Simulation summary

* bare GaN(10-10), surface Ga atom (bonded to 3 N, and to O of the adsorbate; level with the adsorbate-free surface's top heavy atom; one of 2 alike) beside reacted HCOOH (split into CHO2 (on Ga) and H (on N)), coverage 1.01 per nm²: r2SCAN on r2SCAN+rVV10 geometries (remark: other products may be lower) ground-state Bader charge of Ga 1.67 e, QTAIM charge of Ga in the presence of the core hole, including the hole's charge 2.00 e, initial-state Ga 2p3/2 CLS range over like atoms (max − min) 0.08 eV